Simulation summary

Within DFT-r2SCAN, Cd3ZnTe4 (space group Pm) is found to have a density of 5.657 g cm⁻³, a mean nearest-neighbour (NN) spacing of 2.747 Å, a lattice parameter a of 7.478 Å, a lattice parameter b of 4.538 Å, a cell parameter along the c axis of 7.898 Å and an angle β between the conventional lattice vectors a and c of 90.03 deg.

Within DFT-PBE, orthorhombic SnWO5 (tin tungsten oxide) (space group Pmn21) is found to have a density of 6.258 g cm⁻³, a mean nearest-neighbour (NN) spacing of 1.900 Å, a lattice parameter a of 3.817 Å, a lattice parameter b of 3.893 Å, a cell parameter along the c axis of 13.66 Å and a mean distance between the tin site and the 5 closest atoms of 2.044 Å.